First-principles data

With DD-PBE0 on HSE06 geometries, we obtain for P on C's site next to interstitial H in 4H-SiC (P63mc) (4H polytype, charge +1, spin 1/2, on the hexagonal site of C, about Cs symmetry, nucleus: Si with 3 C at 1.85 to 1.86 Å and 1 P at 2.18 Å, 3.88 Å from the atom with the most spin) (remark: this charge is never the stable one) a net spin on the atom (in its Voronoi cell) of 0.098 electrons.
With PBEsol on HSE06 geometries, we obtain for the Sb–C complex (Sb_Si–C_i) in diamond cubic Si (charge +2, spin 1/2, about Cs symmetry, nucleus: Si with 1 C at 1.77 Å and 2 Si at 2.29 Å, 1.77 Å from the atom with the most spin) (remark: another electronic state than HSE06's) a net spin on the atom (in its Voronoi cell) of 0.006 electrons.
With PBEsol on HSE06 geometries, we obtain for the Al–C complex (Al_Si–C_Si) in beta-Si3N4 (charge 0, spin 1/2, about C1 symmetry, nucleus: Si with 4 N at 1.71 to 1.75 Å, 3.32 Å from the atom with the most spin) a net spin on the atom (in its Voronoi cell) of 0.004 electrons.
Calculations on substitutional Cr on the Hf site (Cr_Hf) in m-HfO2 (charge +2, spin 1, about C1 symmetry, nucleus: Cr with 6 O at 1.65 to 2.18 Å, part of the defect and with the most spin) with DD-PBE0 on HSE06 geometries (remark: a lower, rearranged state exists) yield a net spin on the atom (in its Voronoi cell) of 1.149 electrons.
Calculations on substitutional Pt on the Si site (Pt_Si) in low quartz (SiO2) (charge 0, spin 1, about C2 symmetry, nucleus: Si with 4 O at 1.61 to 1.63 Å, 3.17 Å from the atom with the most spin, mean of 2 alike) with DD-PBE0 on HSE06 geometries yield a net spin on the atom (in its Voronoi cell) of 0.000 electrons.
Calculations on the Fe interstitial (Fe_i) in zinc-blende Si0.5Ge0.5 (F-43m, cubic) (an ordered alloy, charge 0, spin 1, about Td symmetry, nucleus: Si with 4 Ge at 2.40 Å, 6.05 Å from the atom with the most spin, mean of 12 alike) with DD-PBE0 on HSE06 geometries yield a net spin on the atom (in its Voronoi cell) of -0.001 electrons.